[r2SCAN + T-matrix and Boltzmann transport] zinc-blende silicon carbide, arsenic at an interstitial site (As_i), charge state +5, free-carrier scattering neglected, defect concentration 1 × 10²⁰ cm⁻³ (remark: this method missed its lab check on dopants that give free carriers; the defect's scattering is probably a little low; may not be converged in the phonon mesh): lattice thermal conductivity at 300 K with a boundary scattering length of 20 nm = 23.1 W/m·K, lattice thermal conductivity at 300 K with a boundary scattering length of 100 nm = 43.5 W/m·K, lattice thermal conductivity at 300 K with a boundary scattering length of 1000 nm = 76.4 W/m·K
[r2SCAN + T-matrix and Boltzmann transport] aluminum nitride, oxygen incorporated on the nitrogen sublattice (O_N), defect charge -1, O in a relaxed off-site position, scattering by free carriers excluded, 1e20 defects per cm³, mean over crystal directions (remark: this method missed its lab check on dopants that give free carriers; the defect's scattering is probably a little low): phonon thermal conductivity at 300 K with defect-induced force-constant changes but no mass difference = 120 W/m·K
[PBEsol (partly with r2SCAN force constants) + T-matrix and Boltzmann transport] indium gallium zinc oxide (#160), lanthanum incorporated on the zinc sublattice (La_Zn), modeled as ordered, 1 x 10^20 defects per cm^3 of charge +1, ignoring phonon scattering by free carriers, mean over all directions (remark: the same calculation in r2SCAN missed its lab check on dopants that give free carriers; the defect's scattering is probably a little low; the real, disordered material conducts heat much less well): phonon thermal conductivity at 300 K with defect-induced force-constant changes but no mass difference = 15.5 W/m·K
[PBEsol (partly with r2SCAN force constants) + T-matrix and Boltzmann transport] alpha-aluminum oxide (#167), nitrogen incorporated on the oxygen sublattice (N_O), 1E20 defects/cm3 of charge +5, N shifted off its lattice site (interstitial-like, adjacent vacancy), no phonon scattering by carriers, direction-averaged (remark: the same calculation in r2SCAN missed its lab check on dopants that give free carriers): LTC at 300 K with the defect modelled solely by its mass difference ΔM = 36.4 W/m·K
[PBEsol (partly with r2SCAN force constants) + T-matrix and Boltzmann transport] alpha-Ga2O3 (R-3c), C on Ga's site, charge +1, C relaxed off the site, no free-carrier scattering, 1e20 defects/cm³, averaged over directions (remark: the same calculation in r2SCAN missed its lab check on dopants that give free carriers): LTC at 300 K with the defect modelled solely by its mass difference ΔM = 14.8 W/m·K
[PBEsol (partly with r2SCAN force constants) + T-matrix and Boltzmann transport] magnesium oxide, hydrogen incorporated on the oxygen sublattice (H_O), charge state +1, free-carrier scattering neglected (remark: the same calculation in r2SCAN missed its lab check on dopants that give free carriers; the defect's scattering is probably a little low): lattice thermal conductivity at 300 K for a defect concentration of 1 × 10¹⁷ cm⁻³ = 54.2 W/m·K, 300 K lattice thermal conductivity at a defect density of 1E18 cm-3 = 54.2 W/m·K, lattice thermal conductivity at 300 K for a defect concentration of 1 × 10¹⁹ cm⁻³ = 53.6 W/m·K, lattice contribution to the thermal conductivity at 300 K with 1 × 10²⁰ defects per cm³ = 48.6 W/m·K, κph (T = 300 K, n_def = 1 × 10²¹ cm⁻³) = 31.3 W/m·K
[r2SCAN + T-matrix and Boltzmann transport] carbon (#227), iron at a substitutional site (Fe_C), neutral charge state (remark: this method missed its lab check): lattice thermal conductivity at 300 K for a defect concentration of 1 × 10¹⁷ cm⁻³ = 2320 W/m·K, 300 K lattice thermal conductivity at a defect density of 1E18 cm-3 = 2180 W/m·K, lattice thermal conductivity at 300 K for a defect concentration of 1 × 10¹⁹ cm⁻³ = 1560 W/m·K, lattice contribution to the thermal conductivity at 300 K with 1 × 10²⁰ defects per cm³ = 630 W/m·K
[PBEsol (partly with r2SCAN force constants) + T-matrix and Boltzmann transport] zinc oxide, lanthanum incorporated on the zinc sublattice (La_Zn), defects of charge +1, no scattering by free electrons or holes, mean over crystal directions (remark: the same calculation in r2SCAN missed its lab check on dopants that give free carriers; the defect's scattering is probably a little low): lattice thermal conductivity at 300 K for a defect concentration of 1 × 10¹⁷ cm⁻³ = 46.3 W/m·K, 300 K lattice thermal conductivity at a defect density of 1E18 cm-3 = 45.2 W/m·K, lattice thermal conductivity at 300 K for a defect concentration of 1 × 10¹⁹ cm⁻³ = 39.3 W/m·K, lattice contribution to the thermal conductivity at 300 K with 1 × 10²⁰ defects per cm³ = 25.3 W/m·K, κph (T = 300 K, n_def = 1 × 10²¹ cm⁻³) = 9.64 W/m·K
[PBEsol (partly with r2SCAN force constants) + T-matrix and Boltzmann transport] zinc-blende InP (F-43m), Y on In's site, neutral, 1e20 defects/cm³ (remark: the same calculation in r2SCAN missed its lab check): LTC at 300 K with the defect modelled solely by its mass difference ΔM = 44.1 W/m·K, phonon thermal conductivity at 300 K with defect-induced force-constant changes but no mass difference = 21.4 W/m·K
[r2SCAN + T-matrix and Boltzmann transport] c-boron nitride, sulfur incorporated on the nitrogen sublattice (S_N), charge state +1, free-carrier scattering neglected, defect concentration 1 × 10²⁰ cm⁻³ (remark: this method missed its lab check on dopants that give free carriers): LTC at 300 K with the defect modelled solely by its mass difference ΔM = 527 W/m·K
[r2SCAN + T-matrix and Boltzmann transport] gallium arsenide, chlorine incorporated on the arsenic sublattice (Cl_As), charge state +2, free-carrier scattering neglected, defect concentration 1 × 10²⁰ cm⁻³ (remark: this method missed its lab check on dopants that give free carriers; the defect's scattering is probably a little low; rough, as a distortion around the defect is nearly unstable): lattice thermal conductivity at 300 K with a boundary scattering length of 20 nm = 5.30 W/m·K, lattice thermal conductivity at 300 K with a boundary scattering length of 100 nm = 9.21 W/m·K, lattice thermal conductivity at 300 K with a boundary scattering length of 1000 nm = 13.7 W/m·K
[r2SCAN + T-matrix and Boltzmann transport] cubic indium(III) oxide, copper at an interstitial site (Cu_i), charge state +1, free-carrier scattering neglected (remark: this method missed its lab check on dopants that give free carriers; the defect's scattering is probably a little low; rough, as an atom is too loosely held to be harmonic): lattice thermal conductivity at 300 K for a defect concentration of 1 × 10¹⁷ cm⁻³ = 13.4 W/m·K, 300 K lattice thermal conductivity at a defect density of 1E18 cm-3 = 13.1 W/m·K, lattice thermal conductivity at 300 K for a defect concentration of 1 × 10¹⁹ cm⁻³ = 11.4 W/m·K, lattice contribution to the thermal conductivity at 300 K with 1 × 10²⁰ defects per cm³ = 7.44 W/m·K